Compound	Symmetry	System	Functional	Computed band gap E_g [eV]
GaTi2O	R3m	-	HISS	0.00
MgCsRbBrCl3	I4mm	ε_biax = +2% in the (001) plane	SCAN+rVV10	5.21
HfZr3I8	R3m	-	DFT (LDA)	0.47
Al4PSb3	I-42m	-	DD-RSH-CAM	1.65